the conversion of Ru(acac)2(CO)2* to co-adsorbed Ru(CH3C(O)CHC(CH2)O)(acac)(CO)2* and H* on Ru(0001) covered beforehand with 5.7 CO per nm² (1.59 nm² cell, acac: acetylacetonate) was studied in rev-vdW-DF2 (remark: this method missed its lab check on clean surfaces' barriers), where its activation barrier from the adsorbed reactant equals 0.01 eV and its energy of the transition state less that on the clean surface, both relative to the gas equals -0.10 eV.